Computed values

crystal & space group & case & method & farthest excursion of the struck atom (after a recoil of 11.9 eV) [Å] & farthest excursion of the struck atom (after a recoil of 14.3 eV) [Å] & farthest excursion of the struck atom (after a recoil of 17.2 eV) [Å] & farthest excursion of the struck atom (after a recoil of 20.6 eV) [Å] & farthest excursion of the struck atom (after a recoil of 24.8 eV) [Å] & farthest excursion of the struck atom (after a recoil of 27.1 eV) [Å] \\
\hline
SiC & F-43m, no. 216 & struck C lattice atom, PKA bonded to 4 Si, 184-atom supercell, 0 K, recoil along [-0.08 -1 -0.75], 33° from the direction to a bonded neighbor, impact parameter 0.5 Å relative to the C atom 3.0 Å ahead & r2SCAN molecular dynamics & 1.23 & 1.48 & 2.02 & 2.90 & 3.23 & 3.74 \\